BeMg3S2Se2 [R3m, No. 160]; DFT-PBEsol; Debye characteristic temperature from elastic data 308.3 K
9R-ZnS [R3m, No. 160]; DFT-HSE06; computed lowest direct bandgap 3.325 eV [observed: ZnS (zinc blende, F-43m): band gap = 3.7 eV]
Hg3PdGa2Al3 [P-62m, No. 189]; DFT-r2SCAN; volume 19.0 Å³ per atom
KAlS2 [C2, No. 5]; DFT-HSE06; average electron effective mass 0.38 mₑ
Ta2MnS2Se4 [P3m1, No. 156], no spin; vdW-DF; computed electronic band gap 0.00 eV
Fr3CuAg2Bi2 [C2/m, No. 12]; r²SCAN+D4+SOC (remark: doubtful: it includes the strain energy of another functional's geometry); E_form -0.20 eV/atom
V2C [P-3m1, No. 164]; PET-MAD-S 1.6 (machine-learned potential); incompressibility 213 GPa
Fe7Pd [I4/mmm, No. 139]; DFT-PBEsol; incompressibility 177 GPa
Nb6Cr5Ni [Immm, No. 71], on the lattice of Nb6Mo5Ni; vdW-DF-cx; density of electronic states g(E) within roughly 0.4 eV on either side of the Fermi level 1.108 states/eV per atom
MgZnGa2Al2O8 [Imm2], -1.5% biaxial strain in the (001) plane; GW (G₀W₀@r²SCAN); computed electronic band gap 6.17 eV
LaPdSb2 [P4/nmm, No. 129]; PBEsol+SOC; computed electronic band gap 0.00 eV
Ti2PtCuAl2 [P-6m2, No. 187], -2.4% uniaxial strain along [1-100], other dimensions held; optB86b-vdW; density of electronic states g(E) within roughly 0.2 eV on either side of the Fermi level 0.887 states/eV per atom